Computed values

PET-OMat-S (machine-learned potential) gives MgPbSe2 (P4/mmm) (P-1 ordering, 67% unlike pairs) a formation energy per atom of -0.77 eV/atom.
BEEF-vdW gives FeAuBi4 (P2/m) a formation energy per atom of 0.17 eV/atom.